We ran LAK on r2SCAN geometries on an H atom (neighbours Zn at 1.64 Å (which has 4 O), Zn at 1.77 Å (3 O); nearest O at 2.57 and 2.67 Å) at an O vacancy holding one H (charge -1; as H on metal; the missing O was bonded to 1 In, 1 Ga and 2 Zn; nearest metals Zn at 1.9 Å, Zn at 2.1 Å, In at 2.7 Å, Ga at 2.7 Å and Zn at 3.1 Å) in non-crystalline InGaZnO₄ (remark: such values missed their lab check, which had only other elements; a learned potential made the glass; metals trap two of the electrons, and in HSE06 such forms are almost never as stable as charge +1) and found that its quadrupole coupling C_Q of ²H is 0.062 MHz and its field-gradient asymmetry η is 0.19.